First-principles data

[RPBE] diffusion of the Rh self-interstitial along the Σ5 (310)[001] symmetric tilt grain boundary in CsCl-type RhAl (remark: not checked against measurements; a path might leave an antisite behind; may depend on the cell's width): migration barrier (along [1-30]) = 3.78 eV, migration barrier in the easiest direction minus the bulk's = 1.34 eV, migration barrier in the easiest direction minus the bulk's, plus the segregation energy = -4.64 eV
[r²SCAN+rVV10//rev-vdW-DF2] fragmentation of surface-bound CH₃C into surface-bound CH₃ and a carbon adatom on the silicon-terminated (021) face of C49 TiSi₂ (axes chosen so that a < c < b) (remark: not checked against measurements): reaction energy (each species adsorbed separately) = -0.49 eV
[r²SCAN+rVV10//rev-vdW-DF2] surface reaction cyclo[C(CH₂CH₂)CHCHCHCH](ads) → cyclo[C(CHCH₂)CHCHCHCH](ads) + H(ads) on Ru(101̄1) (remark: the same calculation in rev-vdW-DF2 missed its lab check): activation barrier from the adsorbed reactant = 0.29 eV
[r²SCAN+rVV10] hydroxyl-covered (0001) face of alpha-Al₂O₃ with 15.3 bridged OH groups/nm², gain peak (mostly the O-H stretch of weakly hydrogen-bonded OH bonded to two Al and Hf) in the infrared difference spectrum (after less before, reacting groups only, field normal to the surface, 20 cm-1 line width) of the step O-H* + O-HfCl3* → (O)2HfCl2* + HCl (earlier: HfCl4 binds at O-H and loses Cl as HCl), computational cell 1.4 nm² in area (remark: not checked against measurements; the product may have lower forms): infrared intensity gained (per cell, as that of one line of the same height) = 45 km/mol
[transition-state theory on ωB97M-V//r²SCAN+rVV10] otherwise H-covered Si(001)-2×1, reaction PH3(g) → PH2* + H* (dissociative adsorption) at the two atoms of one dimer (bare Ge and bare Ge), 2.36 nm² cell (remark: r2SCAN+rVV10 missed its lab check on barriers): log10 of the rate constant of crossing the barrier in s⁻¹ (from the adsorbed state, 800 °C) = 7.7, log10 of the rate constant of crossing the barrier in s⁻¹ (from the adsorbed state, 1000 °C) = 8.4
[r²SCAN+rVV10] TiO₂ glass, reaction Ti-O + NH3 → Ti-NH2 + H-O of one molecule with one Ti-O bond, molecular precursor state for attack at Ti bonded to 5 O, leaving O bonded to 3 Ti at 105° and 114° to the target bond, a single 1.92 Å bond selected for low TS energy (remark: a learned potential made the glass; other bonds change too): Bader charge of the attacked Ti = 2.28 e, Bader charge of the leaving O = -1.20 e, Bader charge of the molecule's N = -1.29 e, Bader charge of the transferred H = 0.49 e
[ωB97M-V//r²SCAN+rVV10] hydroxylated monoclinic HfO2(001), with 7.6 bridging OH per nm², reaction O-H* + Hf(NEtMe)4 → O-Hf(NEtMe)3* + HNEtMe (first ligand exchange), 1.06 nm² cell (remark: r2SCAN+rVV10 missed its lab check on barriers; no saddle was found; the barrier from the intact adsorbed state is unknown): overall barrier (largest rise from any state to a later one, desorption included) = 0.87 eV
[scalar-relativistic MP2] two-atom system of uncharged Ru and Pb in free space, lowest electronic state found, relative to the separated-atom limit (remark: not checked against measurements; lacks spin-orbit coupling, which matters here; far from CCSD(T), as second order isn't enough): interaction energy (1.8 Å apart) = 5.660 eV, interaction energy (2 Å apart) = -0.727 eV
[r²SCAN] 4H-SiC (P63mc), Be on C's site, on the quasi-cubic site of C, net spin 1 μB at charge -1 and 0 μB at charge -2 (remark: the same atoms are lower as another defect; such values missed their lab check): emission width at 0 K (hole capture at charge -2) = 0.39 eV
[scalar-relativistic MP2] two-atom system of uncharged O and Ti in free space, lowest electronic state found, relative to the separated-atom limit (remark: not checked against measurements): interaction energy (0.9 Å apart) = 34.65 eV, interaction energy (1 Å apart) = 17.57 eV, interaction energy (1.1 Å apart) = 7.199 eV, interaction energy (1.2 Å apart) = 0.570 eV, interaction energy (1.3 Å apart) = -3.600 eV, interaction energy (1.4 Å apart) = -5.995 eV
[RPBE] cubic Laves phase CuBe₂: lattice constant a = 6.0561 Å [experiment: a = 5.95 Å (Cu2Mg type (C15))]
[r²SCAN] InP (F-43m), intrinsic stacking fault on (111), repeated every 48 Å (remark: not checked against measurements): calculated band gap without the fault = 1.030 eV
[LAK on r²SCAN geometries] InGaZnO₄ (amorphous, low density, 5.24 g/cm³), In atom (bonded to 6 O at 2.15 to 2.53 Å), quenched, defect-free, sample ID 8 (remark: such values missed their lab check, which had only other elements; a learned potential made the glass): quadrupole coupling C_Q of ¹¹⁵In = 220 MHz
[transition-state theory on r²SCAN+rVV10] bare Cu(111), reaction Ru(EtCp)2 → Ru(EtCp)* + EtCp* (Ru(EtCp)2 = bis(ethylcyclopentadienyl)ruthenium) at a full inhibitor layer of butylamine (bound by BuNH2 → C4H10N* + ½ H2; 6.1 per nm²), less one molecule per cell,, 1.48 nm² cell, gas at 10 Pa (remark: not checked against measurements; from a constrained structure, not a true saddle; the inhibitors move aside, over an unknown barrier; with estimated vibrations): log10 of the prefactor of the reaction from the adsorbed state in s⁻¹ (250 °C) = 13.9, log10 of the rate constant of the reaction from the adsorbed state in s⁻¹ (250 °C) = -44.6
[scalar-relativistic CCSD(T)] two-atom system of uncharged Cd and Ba in free space, lowest-lying state found, unrestricted orbitals (remark: less sure, as one determinant describes the pair poorly; unlike r2SCAN's): net number of unpaired spins (3.25 Å apart) = 0.00
[HSE06] AlN, pair made of C at the N position and a vacancy on the N sublattice (C_N–V_N), minimum-energy configuration at every charge state (remark: not checked against measurements): transition level above the valence band top at a hydrostatic volume change of -1.5% (+1/0) = 1.384 eV, transition level above the valence band top at a hydrostatic volume change of +1.5% (+1/0) = 1.522 eV, transition level above the valence band top at -2% biaxial strain in the (001) plane (+1/0) = 1.414 eV, transition level above the valence band top at +2% biaxial strain in the (001) plane (+1/0) = 1.489 eV, transition level above the valence band top at -1% strain under uniaxial stress along [100] in the most favourable orientation (+1/0) = 1.451 eV, transition level above the valence band top at +1% strain under uniaxial stress along [100] in the most favourable orientation (+1/0) = 1.457 eV
[rev-vdW-DF2//r²SCAN+rVV10] OH-terminated amorphous SiO₂ (4.1 OH nm⁻²), (2,4-dimethylpentadienyl)(ethylcyclopentadienyl)ruthenium adsorbed on a full inhibitor layer of (dimethylamino)trimethylsilane (bound by SiMe3(NMe2) + H* → SiC3H9* + C2H7N; 2.8 per nm²), 1.45 nm² of surface per supercell (remark: not checked against measurements; one patch of a glass that a learned potential made; the slab has a lower form): molecular adsorption energy (negative if bound) = -0.47 eV
[ωB97X-D3(BJ)] gaseous Hf(EtCp)(NMe2)2⁻, singlet, anion of: bis(dimethylamido)(ethylcyclopentadienyl)hafnium (remark: more diffuse functions might bind the anion more): shortest Hf-C distance (center to ligand) = 2.380 Å, longest Hf-C distance (center to ligand) = 2.592 Å, Hf-N distance (center to ligand) = 2.094 Å, smallest EtCp-Hf-N angle = 115 degrees, largest EtCp-Hf-N angle = 129 degrees, N-Hf-N angle = 115 degrees
[DD-r²SCAN + one-dimensional multiphonon theory with HSE06 coupling] ZnO, Ag at the Zn position (Ag_Zn), total magnetic moment 1 μB for q = 0 and 0 μB for q = -1 (remark: from an extrapolated curve; near or past the s-wave limit, so it only shows fast capture; depends on where the coupling is taken; such values missed their lab check badly, and real capture can be far faster): direct multiphonon capture cross-section at 300 K (hole capture at charge -1) = 1.9e-15 cm²
[PBE0-D3(BJ)//ωB97X-D3(BJ)] gaseous WI, name: tungsten monoiodide (remark: not checked against measurements; includes a large, rough spin-orbit shift; probably a little low, as the bonds to iodine come out too short): vertical electron affinity = 1.38 eV
[r²SCAN-D4//ωB97X-D3(BJ)] gas-phase dissociative electron attachment e⁻ + Hf(OMe)4(AsH3) → Hf(OMe)4⁻ + AsH3 (remark: not checked against measurements): thermochemical threshold energy at 0 K = 0.68 eV
[harmonic transition-state theory on optB88-vdW//rev-vdW-DF2] dissociation step MoO(OH)(a) → MoO(a) + OH(a) on the Si-terminated (101̄1) slab of hexagonal MoSi₂ (remark: the same calculation in rev-vdW-DF2 missed its lab check on barriers; the barrier may be far too high, as the path may not begin at the reactant's lowest pose): log10 of the forward rate constant in s⁻¹ (200 °C) = 1.8, log10 of the forward rate constant in s⁻¹ (300 °C) = 3.8, log10 of the forward rate constant in s⁻¹ (400 °C) = 5.2, log10 of the backward rate constant in s⁻¹ (300 °C, per site at unit coverages) = 5.7
[LAK on r²SCAN geometries] amorphous oxide with a metal composition of In:Ga:Zn = 3:1:2, O atom (bonded to 2 In and 1 Zn; to 3 In and 1 Zn without the defect; 2.57 Å from the defect) at an O vacancy holding one H (charge -1; as H on metal; the missing O was bonded to 2 In and 1 Ga; nearest metals Ga at 1.8 Å, In at 2.2 Å, In at 2.4 Å, Ga at 3.4 Å and Zn at 3.5 Å) (remark: such values missed their lab check; a learned potential made the glass; it may ionize in a larger cell; metals trap two of the electrons, and in HSE06 such forms are almost never as stable as charge +1): quadrupole coupling C_Q of ¹⁷O = 4.25 MHz
[LAK] D022-TiGa₃, r2SCAN-relaxed structure: ballistic conductance per area (across the (001) plane) = 0.493 ×10¹⁵ S/m², ballistic conductance per area (across the (100) plane) = 0.546 ×10¹⁵ S/m², ballistic conductance per area (across the (110) plane) = 0.498 ×10¹⁵ S/m², ballistic conductance per area (across the (101) plane) = 0.546 ×10¹⁵ S/m², ballistic conductance per area (across the (111) plane) = 0.503 ×10¹⁵ S/m²